First-principles data

| Formula | Space group | Functional | Remark | ΔH_mix relative to Ti3MoAl2 (Cmmm) and Ti3MoCo2 (Cmmm) [meV per atom] |
|---|---|---|---|---|
| orthorhombic CoAlMoTi3 | Amm2 | optPBE-vdW | doubtful: it includes the strain energy of another functional's geometry | 44.88 |